First-principles data

Task: estimate the transition-state theory on optB88-vdW//r2SCAN+rVV10 result for the reaction [C5H7O2]* + Ru(chd)(CO)3 → [C5H7O2]Ru(chd)(CO)2* + CO (Ru(chd)(CO)3 = tricarbonyl(1,3-cyclohexadiene)ruthenium) at a full inhibitor layer of acetylacetone (enol) (bound by Hacac → C5H7O2* + ½ H2; 2.5 per nm²), less one molecule per cell, on bare Ru(0001) (1.57 nm² cell, gas at 10 Pa) (remark: not checked against measurements; an unconfirmed saddle; with estimated vibrations).
Answer: log10 k_fwd (k_fwd in s⁻¹, adsorbed reactant) at 250 °C -8.7

Q: What does transition-state theory on HSE06-D3(BJ)//r2SCAN+rVV10 give for the reaction RuO4 → RuO4* (with its Ru=O added across a bond of the surface's Si, which opens) on a-Si3N4 (F: 4.3 nm⁻², NH: 4.3 nm⁻²) (1.16 nm² cell, gas at 10 Pa) (remark: r2SCAN+rVV10 missed its lab check on sticking probabilities; its edge-sharing tetrahedra may be unusually reactive; one patch of a glass that a learned potential made; the slab has a lower form; with estimated vibrations)?
A: The log10 k_fwd (k_fwd in s⁻¹, adsorbed reactant) at 250 °C is -0.5.